Task: estimate the r2SCAN result for Y5BSe4 (I4/m, No. 87).
Answer: energy of formation -1.80 eV/atom

Q: What does PET-OMAD-S (machine-learned potential) give for Nb2WSi3C6 (P3m1, No. 156) (+2% uniaxial deformation along [1-100])?
A: The energy relative to the unstrained cell is 3.828 meV/atom and the uniaxial stress, positive in tension is 5.126 GPa.